First-principles data

gaseous Mo(CO)4(py), name: tetracarbonyl(pyridine)molybdenum by ωB97M-V//ωB97X-D3(BJ) => Mo 4d character of the orbital vacated on vertical ionization 64 %, O 2p character of the orbital vacated on vertical ionization 19 %, C 2p character of the orbital vacated on vertical ionization 14 %, rms radius of the hole orbital for vertical ionization 1.8 Å